DFT results

| Formula | Space group | Method | Result | experimental value |
|---|---|---|---|---|
| δ′-Ti2N | - | PBEsol | density 4.93 g/cm³; energy above competing phases 17 meV/atom; states at Fermi level 0.40 per eV per atom | Ti2N (P42/mnm): density 4.913 g/cm³ (X-ray density) |
| La2MnHfW6O24 | P1 | r2SCAN | density 7.08 g/cm³; energy above competing phases 54 meV/atom; cohesive energy 6.59 eV/atom | - |
| barium tungsten molybdenum oxide (Ba2WMoO8) | I-4 | r2SCAN | density 5.62 g/cm³; energy above competing phases 0 meV/atom; cohesive energy 6.18 eV/atom | - |
| palladium silicide (Pd9Si2) | Pnma | r2SCAN | density 10.52 g/cm³; energy above competing phases -9 meV/atom; cohesive energy 4.65 eV/atom; states at Fermi level 0.42 per eV per atom | density 10.65 g/cm³ (orthorhombic, calculated from X-ray cell) |
| Li-Ca-Cu-Al compound LiCaCuAl | F-43m | PBEsol | density 3.24 g/cm³; energy above competing phases 72 meV/atom; states at Fermi level 0.62 per eV per atom | - |
| Hf2GeSiO8 | I-4 | r2SCAN | density 8.08 g/cm³; energy above competing phases 40 meV/atom; cohesive energy 6.77 eV/atom | - |
| In8Ge7O24(CO4) | Cm | revTPSS | density 5.63 g/cm³ | - |
| thallium zinc tin sulfide (Tl2ZnSnS4) | I-42m | r2SCAN | density 5.97 g/cm³; energy above competing phases 32 meV/atom; cohesive energy 3.19 eV/atom | - |